Simulation summary

compound  space group  system  theory  E<sub>f</sub> [eV atom⁻¹]
Hf4Zr3Ti3Rh2  R-3m  2 + 2 superlattice  DFT (PBEsol)  -0.25
Nb<sub>2</sub>CoIrNi<sub>8</sub>  Pmn2<sub>1</sub>, #31  2 + 2 superlattice  r2SCAN meta-GGA  -0.23
PdAu4  Immm  -  r2SCAN meta-GGA  -0.07
Ca<sub>2</sub>Co<sub>3</sub>Pb  R-3m, #166  -  MACE-MPA-0 (machine-learned potential)  0.12
MoFePt<sub>2</sub>  P4/mmm, #123  -  mBEEF  -0.41
V6PdPt  Pm-3  1 + 1 superlattice  GAM  -0.14
2H delafossite silver aluminium oxide  -  -  OFR2  -2.05
ZnSnGePAs  P1, #1  -  r2SCAN meta-GGA  -0.07
Y<sub>3</sub>GaN  Pm-3m, #221  -  PET-MAD-S 1.6 (machine-learned potential)  -1.16
MgZnSn2Sb4  I-4  3 + 3 superlattice  r2SCAN meta-GGA  -0.15
CrMoAs<sub>4</sub>  P-6m2, #187  1 + 1 superlattice  RPA@r2SCAN  -0.11
BaS3  Aea2  -  PET-MAD-S 1.6 (machine-learned potential)  -1.31